DFT results

We ran r2SCAN+rVV10+SOC on Ga4TaV3 (Cm) (remark: doubtful: it includes the strain energy of another functional's geometry) and found that its mixing enthalpy with respect to Cmcm TaGa and Cmcm VGa is 47.17 meV/atom.
We ran HSE06 on BaRh2GeAs (I4mm) and found that its lowest zone-center optical phonon frequency (negative if imaginary) is 80.06 1/cm.
We ran PBEsol on La2BiO2 (I4/mmm) (+1.12% shear strain between [001] and [100]) and found that its lowest zone-center optical phonon frequency (negative if imaginary) is 61.30 1/cm.
We ran vdW-DF-cx on Be2Cd2HgSe5 (R3m) and found that its orientationally averaged effective hole mass (harmonic average) is 0.225 m₀.
We ran HSE06 on L12 Au3Ni and found that its cell volume per atom is 15.8 A^3/atom.
We ran vdW-DF2 on MgPbS3Sn (P3m1) and found that its formation energy is -0.95 eV per atom.
We ran PET-OMAD-S (machine-learned potential) on HfTaZnGa (I-4m2) and found that its VRH shear modulus G is 62.87 GPa, its polycrystalline Young's modulus (Hill) is 164.2 GPa, its elastic constant C11 is 187.2 GPa, its elastic constant C12 is 127.1 GPa, its elastic constant C13 is 110.3 GPa and its elastic constant C33 is 202.0 GPa.
We ran r2SCAN on Cu2V3 (I4/mmm) (6 GPa) and found that its lowest zone-center optical phonon frequency (negative if imaginary) is 155.3 1/cm.
We ran vdW-DF3-opt2 on Al4S2SeTe (R3m) and found that its cell volume per atom is 24.8 A^3/atom.
When S5TeTi2W (P3m1) is calculated with rVV10, the mass per unit volume is 5.159 g/cc, the mean nearest-neighbor separation is 2.490 angstrom, the cell length a is 3.352 angstrom, the c is 18.77 angstrom and the mean distance between the titanium site and the 6 closest atoms is 2.537 angstrom.
When As2CaMn2 (P-3m1) ((0001) in-plane biaxial strain of +2%) is calculated with r2SCAN+SOC (remark: not the ground state), the net magnetization is 1.98 μB per atom.
We ran MACE-MPA-0 (machine-learned potential) on Mo3Ni (Cmmm) and found that its K0 is 274 GPa.
We ran HSE06 on Si3Ti2 (Fdd2) (remark: doubtful: it includes the strain energy of another functional's geometry) and found that its formation energy is -0.51 eV per atom.
We ran optB88-vdW on CsCaSb (P4/nmm) (remark: doubtful) and found that its orientationally averaged effective hole mass (harmonic average) is 3.105 m₀.
When PbRh10Sn (C2/m) (+2% axial strain in the [100] direction) is calculated with OFR2, the cell volume per atom is 14.8 A^3/atom.
When SrCuF4 (I4/mcm) is calculated with HSE06, the maximum site-projected spin moment is 0.824 μB.
We ran AK13 on Se5Sn2Sr4Te (C2/m) and found that its calculated VBM–CBM gap is 2.35 eV.
We ran r2SCAN on CoInPdSc (F-43m) (remark: without LO-TO splitting) and found that its maximum zone-center phonon frequency (no LO-TO splitting) is 236 1/cm.
When Ni3Si2 (R-3m) is calculated with PBEsol+DMFT, the maximum PM-phase persistent d-shell moment is 0.024 μB, the largest instantaneous d-shell magnetic moment is 0.987 μB and the mass enhancement factor is 1.211.
When Pb3Se4Sn2Te (R3m) is calculated with optB88-vdW, the formation energy is -0.52 eV per atom.
When HfMgO6Sc2 (R3) is calculated with HSE06, the calculated minimum direct band gap is 6.447 eV.
When ordered Al0.5Sc0.5N (C2/m) ((100) in-plane biaxial strain of +3%) is calculated with PBEsol (remark: doubtful), the static dielectric constant ε0 is 69.7.
When CdCl6Na2Pb (R3) is calculated with PBEsol, the K0 is 28 GPa.
When CrV3 (Fm-3m) is calculated with RPA@r2SCAN, the formation energy is -0.04 eV per atom.